DFT results

Pd2Cu (space group I4/mmm), Ag substituting for Cu, 1 in 9 by HISS (remark: doubtful) -> density of states within about 0.4 eV of the Fermi energy 0.398 states/eV per atom
Y5Ir4In (110) surface (space group #123), 4.7 Å film by PBEsol -> electron work function 3.33 eV